reduced-density amorphous InGaZnO$_{4}$ (ρ = 5.53 g cm⁻³), O atom (neighbours Ga at 1.82 Å (which has 3 O), Zn at 1.98 Å (4 O), In at 2.14 Å (5 O); 2.84 Å from the defect) at an O vacancy (charge +1; the missing O was bonded to 1 In and 2 Ga; nearest metals Ga at 1.7 Å, In at 2.2 Å, Ga at 2.5 Å, Zn at 3.0 Å and Ga at 3.5 Å)
functional: r2SCAN meta-GGA
remark: not checked against measurements; a learned potential made the glass; it may ionize in a larger cell; this form is never the stable one in HSE06
one-third of the trace of the ¹⁷O hyperfine tensor: -32.5 MHz
principal ¹⁷O HFCC (smallest in magnitude): -19.9 MHz
intermediate-magnitude principal component of the oxygen-17 hyperfine interaction: -20.2 MHz
largest-magnitude principal value of the ¹⁷O hyperfine tensor: -57.4 MHz